crystal, case, method, remark, free-surface segregation energy from a substitutional site in bulk CoSi (negative if bound) (antisite atom on the CoSi fracture surface) [eV]
Si substituting for Co at the coincidence interface of B20 CoSi(001) with N-terminated TiN(111), "one antisite atom per 1.15 nm², matched at 6:15 surface cells, rotated by 0°, TiN strained by 1.5% and -2.4%", r²SCAN, "not checked against measurements; an idealized interface, with no sites tried inside the TiN; may not be fully relaxed; the host has moments that may be an artifact; the interface was relaxed in a higher electronic state", -2.48